Simulation summary

* the gas-phase dissociation AlMe2(CH2tBu) → AlMe2 + CH2tBu: r2SCAN-D4//ωB97X-D3(BJ) (remark: not checked against measurements) D_0 3.08 eV
* clean Si0.5Ge0.5(100) with the p(2×2) buckled-dimer reconstruction, one impact of a neutral 25 eV Ar atom, incident along the normal, aimed at a point 0.1 Å from the highest atom, which is Ge, on a line that passes 0.09 Å from Ge at the top and 1.84 Å from Ge 1.7 Å below the top, slab at 0 K: r2SCAN+rVV10 on r2SCAN geometries (remark: not checked against measurements; a longer run might end differently; one trajectory, not a mean) lasting change in total energy on going from the undisturbed target and free incident particle to the relaxed target plus any departed particles at rest 3.07 eV
* non-crystalline In–Ga–Zn oxide with [In]:[Ga]:[Zn] = 1:3:2, Ga atom (bonded to 4 O; to 5 O without the defect; 2.20 Å from the defect) at an O vacancy holding one H (charge -1; as H on metal; the missing O was bonded to 3 Ga and 1 Zn; nearest metals Ga at 2.0 Å, Ga at 2.2 Å, Ga at 2.4 Å, Zn at 2.4 Å and Ga at 3.0 Å): r2SCAN (remark: not checked against measurements; a learned potential made the glass; it may ionize in a larger cell; metals trap two of the electrons, and in HSE06 such forms are almost never as stable as charge +1; includes a lasting rearrangement of the glass; without the cell's charged background, about 0.2 eV higher per unit of positive charge; with the core hole its sign may differ) ΔE_B(Ga 1s, initial state) with respect to the pristine-film Ga average 0.36 eV, initial-state Ga 1s core-level binding energy shift relative to the same atom in the defect-free structure 0.36 eV
* gas-phase dissociative electron attachment e⁻ + Te(NMe2)(OH) → Te(OH) + NMe2⁻: PBE0-D3(BJ)//ωB97X-D3(BJ) (remark: not checked against measurements) thermochemical threshold at 0 K 1.50 eV